Calculated properties

Co₇Rh₂Ru₃ (P3m1), Pt_{Rh} (site 2 of 2), 25% Pt doping | MGGAC (remark: doubtful: differences from other cells or methods may come from unequal k-meshes, smearings or other settings) | net spin magnetic moment per cell: 28.25 μ_B